[r²SCAN] Co5MnSc6 [Immm, No. 71]: atomic volume = 16.1 Å³ per atom
[r²SCAN] Ga4CuPt3Sr2 [P-4m2, No. 115]: perceptual lightness L* = 83, redness (a*) = 1, b* = 3, CIELAB chroma C* = 3